According to r2SCAN meta-GGA, AgCuCo6 (space group Pmm2) has a net moment of 1.42 μB per atom.
According to r2SCAN meta-GGA, Ga2Cu2Eu (space group P4/nmm) has a net moment of 1.41 μB per atom.
At the TPSS level, ReCsCl6 (space group R-3m) shows a net moment of 0.25 μB per atom.
At the SOGGA11 level, Ruddlesden–Popper V2Sr3O7 (space group I4/mmm) shows a net moment of 0.01 μB per atom.